First-principles data

Q: What does RPA, on RPBE's structures give for hexagonal Mg15Si(0001) (P-6m2) (sites: 1)?
A: The RPA adsorption energy of H is -0.45 eV.

Task: estimate the RPA, on RPBE's structures result for orthorhombic NiIrGe2(101) (Pmn2_1) (sites: 1).
Answer: RPA adsorption energy of H -0.29 eV

Q: What does RPA, on RPBE's structures give for the (112) surface of WZnAl2 (I4/mmm) (sites: 1)?
A: The RPA adsorption energy of H is -0.61 eV.

Task: estimate the RPA, on RPBE's structures result for monoclinic NiPt4Te4(001) (P2/m) (sites: 1).
Answer: RPA adsorption energy of H -0.65 eV